one-shot HSE06 on r²SCAN+rVV10 orbitals and geometries gives a free-standing (101) film of 6 cation layers cut from rutile (P42/mnm) TiO2 (2×1 cell, with 5 HF taken up on each face per 50 Å² cell) (remark: not checked against measurements; these methods wrongly put other TiO2 phases below rutile) an energy relative to bulk rutile (P42/mnm) and isolated HF at 0 K of -269.8 meV per cation.